Simulation summary

Task: estimate the HSE06 hybrid DFT result for neutral interstitial Cu in As<sub>2</sub>BGa (space group Fmm2) (32 atoms per supercell).
Answer: computed maximum gap around the Fermi energy 0.398 eV and computed E<sub>gap</sub> (HOMO-LUMO) 0.000 eV

Task: estimate the WC result for Ge<sub>2</sub>Si<sub>5</sub> (space group I-4m2).
Answer: computed maximum gap around the Fermi energy 0.357 eV and computed E<sub>gap</sub> (HOMO-LUMO) 0.357 eV

Q: What does mBEEF give for In2GaAl3P6 (space group Pm)?
A: The computed maximum gap around the Fermi energy is 2.040 eV and the computed E<sub>gap</sub> (HOMO-LUMO) is 2.040 eV.

Task: estimate the DSH result for As<sub>2</sub>Cd (space group I4<sub>1</sub>22).
Answer: computed maximum gap around the Fermi energy 0.927 eV and computed E<sub>gap</sub> (HOMO-LUMO) 0.927 eV
In experiments on As2Cd (I4122), the band gap is 1.0 eV (approximate value, crystalline).